First-principles data

Formula & Symmetry & experimental value & Method & Modulus of rigidity [GPa] & Elastic modulus [GPa] \\
\hline
Ni2ZnAl & P4/mmm & - & r²SCAN & 59 & 160 \\
monoclinic diantimony pentoxide & C2/c & - & r²SCAN & 89 & 223 \\
hexagonal SrNiAs & P-6m2 & - & r²SCAN & 40 & 101 \\
tetragonal TiVC₂ & I4₁/amd & - & r²SCAN & 217 & 521 \\
tetragonal Li₂TlFeO₄ & I-42m & - & r²SCAN & 29 & 77 \\
B20 chromium monosilicide & - & Young's modulus 269.78 GPa & r²SCAN & 106.4 & 259 \\
cubic CmFe₄P₁₂ & Im-3 & - & r²SCAN & 134 & 316 \\
monoclinic U₂CoOs & C2 & - & r²SCAN & 50 & 136 \\
cubic ZrNbAl₄ & F-43m & - & r²SCAN & 100 & 241 \\
trigonal BaMg₂Sb₂ & P-3m1 & - & r²SCAN & 27 & 67 \\
orthorhombic K₂Mn₂(SO₄)₃ & P2₁2₁2₁ & - & r2SCAN+U & 26.6 & 67 \\
Y2Ni17 & C2/m & - & PBE & 69 & 182 \\
monoclinic CsAuAs₂ & C2/m & - & r2SCAN+rVV10 & 13 & 34 \\
trigonal MgB₄N₄ & P-3m1 & - & PBE & 267 & 608 \\
ThRh & Cmcm & - & r²SCAN & 22 & 63 \\
triclinic Al₄O₃(AsO₄)₂ & P-1 & - & PBE & 84.1 & 209 \\
La2Ir3PtSi4 & P-4m2 & - & PBE & 85.8 & 215 \\
rhombohedral Eu₂PCl & R-3m & - & r²SCAN & 26.6 & 64 \\
tetragonal NaLi₂Mg₂H₇ & I4/mmm & - & r²SCAN & 31 & 74 \\
orthorhombic ZrNbP & Pnma & - & PBE & 100.2 & 252 \\
hexagonal La₂NiOsI & P-6m2 & - & r²SCAN & 25 & 65 \\
hexagonal Mg₃Pd & P6₃/mmc & - & r²SCAN & 19 & 53 \\
tetragonal MgCr₇Rh₂ & P4/mmm & - & r²SCAN & 97 & 232 \\
tetragonal LaCeIr₄P₄ & P4mm & - & r²SCAN & 90 & 233 \\